Calculated properties

formula  symmetry  functional  bulk elastic modulus [GPa]
tetragonal In4PAs2Sb  #111  LDA  59
monoclinic Mo3Cu  #10  PBEsol  245
In4Al2N5As  P3m1  PET-MAD-S 1.6 (machine-learned potential)  129
Gd5YAg4Al2  I4/mmm  SevenNet-0 (machine-learned potential)  60
MgY2Ag  P4/mmm  PBEsol  55
MgAs2  I4122  PBEsol  41
tetragonal PbCaF4  #141  PBEsol  80
TlSe-type KInS2  -  PET-OMAD-S (machine-learned potential)  25
tetragonal KRbH2I4  #97  PBEsol  10
rhombohedral MgZr2C  #160  MACE-MPA-0 (machine-learned potential)  72
monoclinic Mg2La2Ag3AuGa2  #5  SevenNet-0 (machine-learned potential)  57
rhombohedral ThOHI  #166  vdW-DF2  37
hexagonal HfTaB4  #191  PET-OMAD-S (machine-learned potential)  245
La3C2  P-3m1  MACE-MPA-0 (machine-learned potential)  43
orthorhombic Ta3Al5  #65  PET-OMAD-S (machine-learned potential)  140
hexagonal Ti3Cu3SiGe2  #189  PBEsol  154
orthorhombic MgZnGeO4  #74  MACE-MPA-0+D3(BJ) (machine-learned potential)  149
Zr2InN  R3m  PBEsol  143
hexagonal SrMgSi4  #191  PBEsol  57
monoclinic CuBiO2  #12  MACE-MPA-0 (machine-learned potential)  50
Cu2MgSnSSe3  Cm  MACE-MPA-0 (machine-learned potential)  54
orthorhombic MgScPt  #63  MACE-MPA-0 (machine-learned potential)  96
Ca3BeN2O  P4/mmm  PBEsol  99
tetragonal AgZn2GaTe4  #121  PET-OMat-S (machine-learned potential)  41
tetragonal TaNbIn  #107  PET-OMat-S (machine-learned potential)  136
trigonal WMoAl10  #149  PBEsol  130
hexagonal NaCdP  #194  PBEsol  36
rhombohedral Hg2Cd2S3Te  #160  PET-OMat-S (machine-learned potential)  45
Pt2CuLi  Fm-3m  PET-MAD-S 1.6 (machine-learned potential)  161
tetragonal ZrTiPd2Cu2In2  #115  HSE06  139
rhombohedral MgCd3Te3Se  #160  PBEsol  42
rhombohedral Hg2Zn3Se2Te3  #160  PBEsol  50